First-principles data

Q: What does r2SCAN give for a Zn atom (bonded to 4 O; 3.08 Å from the defect) at an O vacancy (charge +2; the missing O was bonded to 3 Ga; nearest metals Ga at 1.7 Å, Ga at 1.9 Å, Zn at 3.1 Å, Zn at 3.3 Å and Ga at 3.4 Å) in amorphous phase of In-Ga-Zn-O with 1:3:2 cation stoichiometry (remark: not checked against measurements; a learned potential made the glass; includes a lasting rearrangement of the glass; without the cell's charged background, about 0.2 eV higher per unit of positive charge; with the core hole its sign may differ)?
A: The initial-state ΔBE(Zn 1s) vs. the Zn mean in the defect-free film is 0.03 eV and the initial-state ΔBE(Zn 1s) vs. the same atom without the defect is 0.22 eV.

Task: estimate the LDA result for polar orthorhombic (Pca21) HfO2 ((001) film at -3% biaxial strain, uniform polarization reversal with the polar and spacer layers swapping roles) (remark: the same calculation in r2SCAN+rVV10 missed its lab check; real films switch at far lower fields).
Answer: intrinsic switching field from the maximum slope of the energy path, forward 20.6 MV/cm and ideal coercive field from the steepest point of the switching energy profile, backward 20.6 MV/cm

Task: estimate the BEEF-vdW on rescaled rev-vdW-DF2 geometries result for substitutional I at a site 1.8 Å below the Ir(100) surface (I does not stay on-site when relaxed) (remark: the same calculation in rev-vdW-DF2 missed its lab check on pure metals; the real surface reconstructs, unlike this one; metastable, as the impurity lies over 1 eV lower away from the site).
Answer: energy to replace one iridium atom with iodine, referred to gaseous HI less half a molecule of H$_2$ and to solid iridium 3.69 eV and segregation energy ΔE$_{seg}$ referenced to a like site 3.8 Å beneath the surface (negative values favour this site) -0.78 eV

Task: estimate the PBEsol on HSE06 geometries result for nitrogen at the oxygen position (NO) in cubic In$_2$O$_3$ (charge +3, spin 1, about C1 symmetry, nucleus: In with 5 O at 2.09 to 2.19 Å, 2.62 Å from the atom with the most spin).
Answer: ¹¹⁵In nuclear quadrupole coupling constant 277 MHz and spin-up minus spin-down electron count in the atom's Voronoi cell 0.015 electrons